- aqueous CH₄N₅⁺ ion, singlet, protonated at ring N ×2; ligand, in any protonation state: 5-aminotetrazolate: ωB97M-V/SMD//B3LYP-D4 with no outer waters highest occupied MO energy -10.474 eV, E_LUMO (possibly a diffuse state) 1.060 eV, gas-to-solution transfer energy (continuum solvent model) -314.3 kJ mol⁻¹, dipole moment about the center of mass 8.28 D
- [Co(C₂H₆O₂)(H₂O)₄]²⁺ dissolved in water, octahedral, quartet, ligand bound by 2 alcohol OH, protonated at coordinated alcohol O ×2; ligand, in any protonation state: ethylene glycol: ωB97M-V/SMD//B3LYP-D4 with no outer waters highest occupied MO energy -10.605 eV, E_LUMO (possibly a diffuse state) 0.413 eV, gas-to-solution transfer energy (continuum solvent model) -873.5 kJ mol⁻¹, dipole moment about the center of mass 5.17 D
- [Co(C₂H₂O₂S)(H₂O)₄] in aqueous solution, octahedral, quartet, ligand bound by 1 carboxyl O and 1 thiol S; ligand, in any protonation state: thioglycolate: ωB97M-V/SMD//B3LYP-D4 with no outer waters highest occupied MO energy -7.917 eV, E_LUMO (possibly a diffuse state) 0.532 eV, gas-to-solution transfer energy (continuum solvent model) -234.0 kJ mol⁻¹, magnitude of the dipole moment 20.38 D
- [TeOF₅(OH)]²⁻ in aqueous solution, pentagonal-bipyramidal environment, total spin 0: ωB97M-V/SMD//B3LYP-D4 with no outer waters highest occupied MO energy -10.614 eV, E_LUMO (possibly a diffuse state) -0.552 eV, gas-to-solution transfer energy (continuum solvent model) -864.5 kJ mol⁻¹, dipole moment about the center of mass 5.16 D